## W3Si5As (P4/nmm)
a learned potential, on a structure that the potential relaxed and DFT didn't results
mean atomic volume of the structure optimised with a machine-learned potential and not with DFT: 14.11 Å3/atom
MLFF formation energy E_form of the MLFF-optimised structure without DFT re-optimisation: -0.209 eV per atom
MLIP energy above competing phases (MLIP-relaxed structure, no DFT relaxation): 58 meV per atom

## K2Be2Si3O9 (P2_1/c)
r2SCAN results
density: 2.63 g/cm^3
signed distance to the hull of all other phases (positive above): -17 meV per atom
cohesive energy per atom: 5.95 eV per atom

## LiCu3Tc6Te3S8 (R-3c)
r2SCAN results
net magnetization: 0.00 μB/atom

## KLuMg4S6 (R-3m), temperature: 300
r2SCAN results
κph ∥ c (300 K, BTE, r2SCAN): 2.13 W/(m K)

## Rb2BeI4 (P2_1/m)
r2SCAN+rVV10 results
net magnetization: 0.00 μB/atom

## Mg3GeN (Pm-3m)
r2SCAN results
remark: the magnetic order is undecided
maximum on-site magnetic moment: 0.11 μ_B
Js: 0.03 T
magnitude of the spin polarization at the Fermi level: 22 %
magnetic energy difference ΔE = E_other − EFM (lowest-energy other order): 3 meV per magnetic atom

## hafnium monoboride (R-3m), (01-18)-oriented surface
r2SCAN results
surface energy σ: 2.51 J m⁻²

## Sc2Nb2AlC3 (P6_3/mmc), (10-10)-oriented surface
PBEsol results
surface energy σ: 1.69 J m⁻²

## CaMo2O4 (P-1), temperature: 300, mass of: Ca, mass: 112.0
Boltzmann equation in r2SCAN, with Ca's mass set to 112 results
r2SCAN Boltzmann-transport lattice thermal conductivity κ_lat at 300 K, averaged over x, y and z, with the mass of one element artificially changed: 14.64 W/(m K)
lattice thermal conductivity along the most conductive direction at 300 K (BTE, r2SCAN, atomic mass of one element changed): 16.39 W/(m K)
smallest principal component of the lattice thermal conductivity tensor at 300 K from the Boltzmann transport equation with r²SCAN and a modified mass for one element: 11.44 W/(m K)
κL,max/κL,min at 300 K (r²SCAN, BTE, mass of one element modified): 1.43
orientationally averaged lattice thermal conductivity κl at 300 K with monoisotopic elements and mass substitution on one species (Peierls–Boltzmann equation, r2SCAN): 15.52 W/(m K)
average frequency-normalised phonon broadening at 300 K from Boltzmann transport in r2SCAN with a modified mass for one element: 0.62 %

## CuAl4As3Te2 (I-4m2), (001)-oriented surface
r2SCAN results
surface energy σ: 0.38 J m⁻²

## LaY(BH4)6 (Fm-3), temperature: 300
Boltzmann equation in PET-MAD, on a structure that the potential relaxed and DFT didn't results
avg. phonon linewidth/frequency (300 K, BTE, ML potential): 12.31 %

## LaBS3 (Pna21)
time-dependent r2SCAN results
energy of the dominant peak in the electron energy-loss spectrum from time-dependent DFT: 22.4 eV

## BiCuO2 (P2_1/c), temperature: 300
Boltzmann equation in PET-MAD, on a structure that the potential relaxed and DFT didn't results
orientationally averaged κph at T = 300 K from the BTE with MLIP force constants: 2.23 W/(m K)
largest eigenvalue of the κl tensor at 300 K (MLIP + BTE): 3.24 W/(m K)
phonon thermal conductivity κph in the direction where it is lowest, from the Boltzmann equation with an ML potential at 300 K: 1.19 W/(m K)
κL,max/κL,min at 300 K (MLIP, BTE): 2.73
average isotopically pure lattice thermal conductivity at 300 K (BTE, machine-learning potential): 2.23 W/(m K)
avg. phonon linewidth/frequency (300 K, BTE, ML potential): 2.86 %

## zinc-blende ZnS
DD-RSH-CAM with spin-orbit coupling results
calculated bandgap energy: 4.05 eV
experiment: band gap = 3.6 eV (sphalerite)

## SnGeO3 (R-3)
HSE06 results
p-type Fermi surface complexity factor calculated with the HSE06 hybrid functional: 1.2
smallest eigenvalue of the HSE06 hole effective mass tensor: 0.33 m0
largest principal hole effective mass (HSE06): 0.90 m0
minimum same-k energy spacing between the topmost valence band and the next near the valence band maximum in HSE06: 2.48 eV
assured hole complexity factor calculated with the HSE06 hybrid functional: 1.2
assured m*_DOS,h (HSE06): 0.63 m0

## Ag2CdTiS4 (Pmn2_1)
r2SCAN+rVV10 results
mean atomic volume: 22.9 Å3/atom

## LiFe2GaRh2O8 (P4_32_12), transition: Néel
HSE06 fit to orders results
remark: from a doubtful fit
paramagnetic Curie temperature θp by energy-mapping analysis with HSE06: -57 K

## CuTi2O5 (C2/c)
r2SCAN+U, Reuss's bound at 300 K results
KR (300 K, r2SCAN+U): 165.4 GPa

## W3MoAl4B4 (Amm2)
r2SCAN results
shear modulus μ: 160 GPa
Young modulus: 392 GPa

## Zn3GeP2Se2 (P-4m2)
r2SCAN+rVV10 results
mean atomic volume: 21.0 Å3/atom

## ordered ScTa0.1Nb0.9O4 (C2)
r2SCAN, of the electrons alone, at long wavelengths results
linear birefringence: 0.083
refractive index (RI): 2.273

## TaW2Si4N9 (P3m1)
r2SCAN results
E_f: -1.10 eV per atom

## Zr4BeB7 (Cmm2), (011) surface
r2SCAN results
surface energy σ: 2.93 J m⁻²

## CsBa5Ta4Nb2O18 (Pmmm)
PBEsol results
density: 8.25 g/cm^3
signed distance to the hull of all other phases (positive above): 13 meV per atom
density of states at the Fermi level: 0.21 per eV per atom

## Li5Cu2Ge2 (P-3m1)
r2SCAN results
E_f: -0.32 eV per atom

## InGeTe2 (P2_1/c)
r2SCAN+rVV10 results
density: 5.46 g/cm^3
signed distance to the hull of all other phases (positive above): 193 meV per atom
cohesive energy per atom: 3.02 eV per atom
density of states at the Fermi level: 0.05 per eV per atom

## NiSeS (F-43m)
r2SCAN+rVV10, Reuss's bound at 300 K results
r2SCAN-calculated K_Reuss at 300 K: 56.4 GPa

## perovskite copper selenite
r2SCAN+U results
remark: without scattering by spins
lattice thermal conductivity along the a axis at 300 K from the Boltzmann transport equation with r2SCAN+U: 4.60 W/(m K)
lattice contribution to the thermal conductivity along b at 300 K (Peierls–Boltzmann equation, r2SCAN with a Hubbard U correction): 6.11 W/(m K)
phonon thermal conductivity in the c direction at 300 K from the BTE with r2SCAN+U force constants: 4.11 W/(m K)
lattice thermal conductivity along the most conductive direction at 300 K (BTE, r2SCAN+U): 6.11 W/(m K)
κl,avg (300 K, isotopically pure, BTE, r²SCAN+U): 5.01 W/(m K)

## Cs2WOF6 (Cc), (110)-oriented surface
r2SCAN results
surface energy σ: 0.17 J m⁻²

## TlNbS3 (Pnma), temperature: 600, bands: hse06, doping: 19
Boltzmann transport at a constant relaxation time (r2SCAN's bands fitted to HSE06's, with spin-orbit coupling) results
CRTA Seebeck coefficient α at nh = 10¹⁹ cm⁻³ and T = 600 K: 433 μV K⁻¹
hole conductivity effective mass at 600 K and a carrier concentration of 10¹⁹ cm⁻³: 1.16 m0
Nv*K* (p-type, 10¹⁹ cm⁻³, 600 K): 1.4
maximum p-type power factor at 600 K (τ = 10 fs): 16.9 μW/(cm K²)
maximum p-type power factor along the best axis at 600 K (τ = 10 fs): 27.6 μW/(cm K²)
p-type power factor anisotropy at 600 K (best-axis peak over worst-axis value at the same doping): 6.0

## HgAl2S2 (P-6m2), carriers: electrons, per-atom: 0.05
r2SCAN results
SC transition temperature (r2SCAN, electron-doped, 0.05 e⁻/atom): 7.7 K
superconducting critical temperature Tc at an electron doping of 0.05 per atom (anisotropic theory, r2SCAN): 8.7 K
electron-phonon coupling strength calculated with r2SCAN for 0.05 added electrons per atom: 0.75
logarithmic average phonon frequency ω_log at a doping of 0.05 electrons per atom in r2SCAN: 17.5 meV

## Nb2V2C3 (C2/m)
anisotropic Eliashberg theory in r2SCAN results
superconducting transition temperature from anisotropic Eliashberg theory in r2SCAN, including any correction for spin-orbit coupling: 1.4 K